Calculated properties

Cd2Hg2SiGeSe8 [C2] by DFT-PBEsol (remark: doubtful) -> static dielectric constant 14.6
ordered NaBr0.25Cl0.75 [Pm-3m] by DFT-PBEsol -> static dielectric constant 6.5
La2ScAlO6 [R-3] by DFT-PBEsol -> static dielectric constant 33.7
Be2HgZnSe4 [Cm] by r2SCAN+D3(BJ) -> static dielectric constant 11.2
LiCu2TaS4 [P-42m] by DFT-PBEsol -> static dielectric constant 5.6
Rb3K2CuAs2 [R-3m] by DFT-PBEsol (remark: doubtful) -> static dielectric constant 14.9
ordered Sn0.5Si0.5O2 [C2221] by DFT-PBEsol -> static dielectric constant 5.5
Sr2InGa3O8 [R-3m] by r2SCAN+D3(BJ)-ATM -> static dielectric constant 11.8
Al3PAsSb [C222] by DFT-PBEsol (remark: doubtful) -> static dielectric constant 12.1
ScCuSeS [Cm] by r2SCAN+D3(BJ)-ATM -> static dielectric constant 18.6
Mg2Ta2O7 [P-1] by DFT-PBEsol -> static dielectric constant 16.8
LiMgH3 [R-3] by DFT-PBEsol -> static dielectric constant 10.3
Al4ZrSiO10 [Amm2] by DFT-PBEsol -> static dielectric constant 16.2
K4LiAg3Se4 [I-42m] by DFT-PBEsol (remark: doubtful) -> static dielectric constant 11.7
RbKGe2H6 [Pm] by DFT-PBEsol -> static dielectric constant 7.4
BaPdO3 [C2/m] by DFT-PBEsol -> static dielectric constant 18.3
Zn6Sb3AsO12 [Pc] by DFT-PBEsol -> static dielectric constant 9.1
Sr2MgS2I2 [I4/mmm] by N12 -> static dielectric constant 16.5
Zn3AsPO8 [P1] by DFT-PBEsol -> static dielectric constant 9.9
Al7P4Sb2As [P1] by DFT-PBEsol -> static dielectric constant 11.9
Sc2TaNbO8 [P2] by DFT-PBEsol -> static dielectric constant 24.8
Na2TaNbO6 [R3] by DFT-r2SCAN -> static dielectric constant 56.8
IrPTe [Pmn21] by DFT-PBEsol -> static dielectric constant 23.4
Mg4In2AsPN8 [Pm] by DFT-PBEsol -> static dielectric constant 9.7